First-principles data

Formula	System	Theory	Remark	Hf 4f7/2 CLS relative to the substrate component [eV]	ΔBE_initial(Hf 4f7/2) vs. substrate peak [eV]	Final-state (screening) contribution to the Hf 4f7/2 binding energy shift from the substrate line [eV]
hydroxylated m-HfO2(-111) slab with 2.3 singly coordinated and 2.3 bridge-bonded OH groups per nm² of surface	Hf atom (in C12H27HfO3; bonded to 3 O, and to 2 O of the surface) of the adsorbed product of the step O-H* + Hf(OtBu)4 → O-Hf(OtBu)3* + tBuOH, 0.76 nm⁻² coverage	r²SCAN ΔSCF on r²SCAN+rVV10 geometries	its lab check passed, but had no case like this; the product may have lower forms; less sure for a transition metal in a compound	0.04	-0.18	0.22